First-principles data

Formula	Space group	System	Functional	Remark	Surface energy σ [J m-2]	experimental value
4H-Ag	P63/mmc	(0001) surface, 16.3 Å film	PET-OMat-S (machine-learned potential)	-	0.69	Ag (Fm-3m): mean surface energy = 1.1 J/m² (at the melting point)
wurtzite MgTe	P63mc	(11-20) surface, 16.0 Å film	MACE-MPA-0+D3(BJ) (machine-learned potential)	-	0.46	-
GeMoSi	I4mm	(110) face, thickness t = 11.5 Å	PET-OMAD-S (machine-learned potential)	-	1.86	-
Ga2Al3P2As3	Imm2	(100) surface, 5.9 Å film	PBE+D3	doubtful: it includes the strain energy of another functional's geometry	0.99	-
CoCu3	Fm-3m	(110) surface, 4.1 Å film	EAM (force field)	-	1.58	-
CaCdPt2Sr	Imm2	(010) face, thickness t = 5.8 Å	SevenNet-0 (machine-learned potential)	-	0.73	-
ordered Sc0.5Al0.5N	I41/amd	(001) face, thickness t = 6.3 Å	LAK	doubtful: it includes the strain energy of another functional's geometry	1.40	-
β-cristobalite O2Si	I-42d	(110) face, thickness t = 5.3 Å	PBE+D3(BJ)	doubtful: it includes the strain energy of another functional's geometry	1.35	O2Si (phase not stated): mean surface energy = 0.287 J/m² (surface free energy in vacuo)
CaCdF4	P4/mmm	(101) face, thickness t = 9.5 Å	DFT-PBE	-	0.34	-
CrB-type BV	-	(001) face, thickness t = 7.4 Å	SevenNet-0 (machine-learned potential)	-	3.34	-
2H-AlP	-	(11-20) face, thickness t = 7.7 Å	SevenNet-0 (machine-learned potential)	-	0.78	-
L12 TiZn3	Pm-3m	(111) face, thickness t = 4.5 Å	DFT-PBEsol	-	1.44	-